CaY2As2 [P4/mbm, tetragonal], (100) facet, film thickness 3.9 Å; v2-sregTM; density of states within about 0.2 eV of the Fermi level 1.468 states/eV per atom
rock-salt ScAs [Fm-3m], (001) surface, 10.8 Å film; r²SCAN; density of states within about 0.2 eV of the Fermi level 0.079 states/eV per atom
NiAgCu2In2 [P3m1, trigonal], (11-20) facet, film thickness 4.4 Å; optPBE-vdW (remark: doubtful); density of states within about 0.2 eV of the Fermi level 0.434 states/eV per atom
Ti3Rh [Cmcm, orthorhombic], (001) facet, film thickness 8.8 Å; vdW-DF3-opt1; density of states within about 0.2 eV of the Fermi level 1.302 states/eV per atom
NbV4Mn5 [P4/mmm, tetragonal], (101) facet, film thickness 5.6 Å; r²SCAN; density of states within about 0.2 eV of the Fermi level 0.840 states/eV per atom
Nb5TiC6 [C2/m, monoclinic], (010) facet, film thickness 4.7 Å; r²SCAN; density of states within about 0.2 eV of the Fermi level 0.577 states/eV per atom
YNb2B6, (10-10) thin film, film thickness ca. 14 Å, Miller–Bravais indices {11-20} in the hexagonal parent, Cr substitution at the outermost Nb positions; PBEsol; density of states within about 0.2 eV of the Fermi level 0.372 states/eV per atom; spin polarisation near the Fermi level -6.86 %; largest spin moment on one atom 1.571 μB
LiAg3Ru2O6 [C2/m, monoclinic], (010) facet, film thickness 8.9 Å; BEEF-vdW; density of states within about 0.2 eV of the Fermi level 0.366 states/eV per atom; spin polarisation near the Fermi level -43.34 %; largest spin moment on one atom 1.149 μB
Ca5Pd4Ag [P4/mmm, tetragonal]; GAM; density of states within about 0.2 eV of the Fermi level 0.389 states/eV per atom
BaAu2VSe4 [I222], (001) surface, 8.3 Å film; PBEsol; density of states within about 0.2 eV of the Fermi level 0.430 states/eV per atom; spin polarisation near the Fermi level 99.99 %; largest spin moment on one atom 1.078 μB
Nb6WMo5 [Immm, orthorhombic], (001) facet, film thickness 20.3 Å; PBEsol; density of states within about 0.2 eV of the Fermi level 0.719 states/eV per atom
Ca2AlF8 [C2/m], (100) surface, 13.1 Å film; HSE06; density of states within about 0.2 eV of the Fermi level 0.433 states/eV per atom